Simulation summary

Ti2PtNiSi2 [R3m] was studied in WC (remark: doubtful: it includes the strain energy of another functional's geometry), where its formation energy equals -0.87 eV per atom.